DFT results

(10-14) surface of MnCl₂, top Mn atom (originally bonded to 5 Cl) carrying 1 HCOO (the surface has 1 Cl fewer), 1.58 nm^2 surface supercell | r²SCAN+rVV10 | Bader charge q of the manganese atom: 1.45 e | total Bader charge of the ligands: -0.79 e | outward shift of the Mn atom: 0.27 Å | length of the shortest bond between Mn and a surface atom: 2.38 Å | remaining back-bond count of the Mn atom to the surface: 4
zinc-blende GaP (F-43m), Mn on Ga's site | r2SCAN | Bader charge of the Mn atom in charge state 0: 1.00 e | Bader charge of the Mn atom in charge state -1: 0.99 e